Computed values

Calculations on the (100) surface of GaAl2NAs2 [Imm2] (5.7 Å film) with PBE yield a calculated smallest direct gap of 0.772 eV.